Computed values

| formula | symmetry | system | method | remark | specific surface energy [J/m2] |
|---|---|---|---|---|---|
| Ta3Mo | P21/m | (010) surface, 4.6 Å film | HSE06 | doubtful: it includes the strain energy of another functional's geometry | 2.82 |
| ordered PbS₀.₂Te₀.₈ | No. 166 | (11-20)-oriented surface, film 6.7 angstroms in thickness | PET-OMat-S (machine-learned potential) | - | 0.41 |